Simulation summary

Task: estimate the r2SCAN result for Sr<sub>3</sub>Rh<sub>4</sub>Al<sub>12</sub> intermetallic (P6<sub>3</sub>/mmc).
Answer: real part ε<sub>1</sub> of the complex permittivity for 633 nm light 9.6 and optical dielectric constant (imaginary part, 633 nm) 15

Q: What does r2SCAN give for NbFeGa intermetallic (Imma)?
A: The real part ε<sub>1</sub> of the complex permittivity for 633 nm light is 1.1 and the optical dielectric constant (imaginary part, 633 nm) is 23.

Task: estimate the r2SCAN result for IrGeAs (P2<sub>1</sub>/c).
Answer: real part ε<sub>1</sub> of the complex permittivity for 633 nm light 20 and optical dielectric constant (imaginary part, 633 nm) 10

Q: What does r2SCAN give for ScMg<sub>5</sub>Au<sub>6</sub> intermetallic (Immm)?
A: The real part ε<sub>1</sub> of the complex permittivity for 633 nm light is -21 and the optical dielectric constant (imaginary part, 633 nm) is 14.

Q: What does r2SCAN give for CaIrPtGa<sub>2</sub> intermetallic (P4/nmm)?
A: The real part ε<sub>1</sub> of the complex permittivity for 633 nm light is -4.5 and the optical dielectric constant (imaginary part, 633 nm) is 22.

Q: What does r2SCAN give for ordered TiIn<sub>0.5</sub>Ga<sub>0.5</sub> (P4/mmm)?
A: The real part ε<sub>1</sub> of the complex permittivity for 633 nm light is 3.7 and the optical dielectric constant (imaginary part, 633 nm) is 17.

Task: estimate the r2SCAN result for Ni<sub>3</sub>Rh<sub>2</sub> intermetallic (I4/mmm).
Answer: real part ε<sub>1</sub> of the complex permittivity for 633 nm light -21 and optical dielectric constant (imaginary part, 633 nm) 28

Task: estimate the r2SCAN result for Sc<sub>3</sub>CoGa<sub>3</sub>Si<sub>2</sub> (scandium cobalt gallium silicide) (P-62m).
Answer: real part ε<sub>1</sub> of the complex permittivity for 633 nm light 12 and optical dielectric constant (imaginary part, 633 nm) 23

Task: estimate the r2SCAN result for MgRuIn intermetallic (Cmcm).
Answer: real part ε<sub>1</sub> of the complex permittivity for 633 nm light 9.0 and optical dielectric constant (imaginary part, 633 nm) 18

Task: estimate the r2SCAN result for ScAgZn<sub>11</sub> intermetallic (C2/m).
Answer: real part ε<sub>1</sub> of the complex permittivity for 633 nm light -4.2 and optical dielectric constant (imaginary part, 633 nm) 26

Task: estimate the r2SCAN result for ScMgPd4Ga2 (P4/mmm).
Answer: real part ε<sub>1</sub> of the complex permittivity for 633 nm light -1.1 and optical dielectric constant (imaginary part, 633 nm) 11

Q: What does r2SCAN give for Sc<sub>4</sub>HfAl<sub>5</sub> intermetallic (P4/mmm)?
A: The real part ε<sub>1</sub> of the complex permittivity for 633 nm light is -0.87 and the optical dielectric constant (imaginary part, 633 nm) is 18.

Task: estimate the r2SCAN result for Sc<sub>5</sub>Mg<sub>2</sub>Ni<sub>2</sub>Pd intermetallic (P4/mbm).
Answer: real part ε<sub>1</sub> of the complex permittivity for 633 nm light -5.4 and optical dielectric constant (imaginary part, 633 nm) 14

Q: What does r2SCAN+rVV10 give for AuGaBi<sub>3</sub> intermetallic (Ima2)?
A: The real part ε<sub>1</sub> of the complex permittivity for 633 nm light is -16 and the optical dielectric constant (imaginary part, 633 nm) is 28.

Task: estimate the r2SCAN result for Sc<sub>6</sub>WTe<sub>2</sub> (scandium tungsten telluride) (P-62m).
Answer: real part ε<sub>1</sub> of the complex permittivity for 633 nm light 0.03 and optical dielectric constant (imaginary part, 633 nm) 24

Task: estimate the r2SCAN result for Sc<sub>2</sub>HfS<sub>4</sub> (scandium hafnium sulfide) (Cmmm).
Answer: real part ε<sub>1</sub> of the complex permittivity for 633 nm light 0.11 and optical dielectric constant (imaginary part, 633 nm) 1.9